First-principles data

| Crystal | Space group | Case | Theory | Remark | Result |
|---|---|---|---|---|---|
| triclinic Pb2 S2 Se1 Sn1 | P1 | neutral interstitial Sn (Snᵢ), 36-site supercell, all Δμ = 0 relative to the elemental phases | PET-MAD-S 1.6 (machine-learned potential) | - | formation energy 1.90 eV |
| orthorhombic As3 Ga3 In1 P1 | Pmm2 | neutral P vacancy (V_P), 32-site supercell, all Δμ = 0 relative to the elemental phases | vdW-DF-cx | doubtful: it includes the strain energy of another functional's geometry | formation energy 2.35 eV |
| Fe4Co3 | R-3m | (0001) surface, 17.0 Å film | HSE06 | - | calculated band gap 0.00 eV |
| Pt5PdTe6S6 | Cm | - | rev-vdW-DF2 | - | volume 21.9 Å³ per atom |
| wakefieldite (YVO₄) | - | K-for-Y substitution (K_Y), site fraction 1/6 | M06 | - | calculated gap between filled and empty levels 0.000 eV; net spin moment of the cell 2 μB; largest spin moment on one atom 0.278 μB |
| PdAuIn4 | P4/mmm | (101) surface, 14.9 Å film | HSE06 | - | density of states within about 0.2 eV of the Fermi level 0.371 states/eV per atom |
| monoclinic Ge1 N2 Sr1(001) slab | P2₁/c | slab thickness = 10.5 Å | SCAN+rVV10 | - | calculated smallest direct gap 1.760 eV |
| In1 Sr4 Zn1 | - | (110) surface slab, thickness of about 8 Å, with substitution of the outermost In by Ga | r2SCAN | - | density of states within about 0.2 eV of the Fermi level 0.848 states/eV per atom |
| tetragonal Rh5 Zn1 | P4/mmm | - | PBEsol | without LO-TO splitting | highest zone-center phonon frequency 241 cm⁻¹ |
| orthorhombic As4 Ga3 In2 P1 | Imm2 | - | r2SCAN | - | mean electron effective mass 0.04 electron masses |
| RhNiAl2 | P4/mmm | Pt substituting for Rh (next to 8 Al and 6 Ni), 16.7% Pt | TASK | - | density of states within about 0.4 eV of the Fermi level 0.463 states/eV per atom |
| monoclinic In5 Te8 Zn1 | C2 | neutral In vacancy (V_In) (site 1 of 4), 28-site supercell | PBEsol | - | density of states within about 0.4 eV of the Fermi level 0.253 states/eV per atom |
| tetragonal Al5 Ni2 Zr1(100) slab | I4/mmm | slab thickness = 10.0 Å | r²SCAN+SOC | - | density of states within about 0.2 eV of the Fermi level 0.408 states/eV per atom |
| monoclinic F5 Ga1 Sr1 | C2/c | Cl-for-F substitution (Cl_F) (site 3 of 3), site fraction 1/20 | DD-RSH-CAM | - | calculated widest gap near the Fermi level 10.11 eV; calculated gap between filled and empty levels 10.11 eV |
| La3RhSe2 | I4/mmm | - | PBEsol | - | calculated band gap 0.00 eV |
| orthorhombic Ni6 Pt5 V1 | Immm | neutral vanadium-on-Pt antisite defect (site 2 of 3), 36-site supercell | PBEsol | - | density of states within about 0.4 eV of the Fermi level 1.286 states/eV per atom |
| rhombohedral Al2 Hf1 Sc4(0001) slab | R-3m | slab thickness = 14.5 Å | MS1 | - | work function 2.91 eV |
| rhombohedral Bi1 Lu1 O3(11-20) slab | R3c | slab thickness = 8.8 Å | HSE06 | - | calculated smallest direct gap 3.711 eV |
| orthorhombic As1 Ga3 P1 Sb1 | Pmn2₁ | neutral Sb vacancy (V_Sb), 24-site supercell | LDA | - | calculated gap between filled and empty levels 0.000 eV |
| L12 TaCo₃ | Pm-3m | Sn-for-Ta substitution (Sn_Ta), site fraction 1/8 | optB88-vdW | doubtful: it includes the strain energy of another functional's geometry | substitution energy 2.68 eV |
| tetragonal Cu1 Hf4 Pd1(110) slab | P4/mmm | slab thickness = 9.0 Å | r2SCAN | - | density of states within about 0.2 eV of the Fermi level 0.840 states/eV per atom |
| rhombohedral Al3 Ca2 Pt1 | R-3m | neutral C interstitial (Cᵢ), 24-site supercell, all Δμ = 0 relative to the elemental phases | MS-B86bl | doubtful: it includes the strain energy of another functional's geometry | formation energy 2.28 eV |
| hexagonal Fe3 Ni13 | P-6m2 | Au-for-Ni substitution (Au_Ni) (next to 12 Ni), site fraction 1/39 | mBEEF | - | density of states within about 0.4 eV of the Fermi level 0.661 states/eV per atom; spin polarisation near the Fermi level -56.56 %; net spin moment of the cell 54.56 μB; largest spin moment on one atom 3.131 μB |
| BaScAuSe3 | Cmcm | Sr substituting for Ba, 1 in 6 | HSE06 | - | calculated widest gap near the Fermi level 1.623 eV; calculated gap between filled and empty levels 1.623 eV |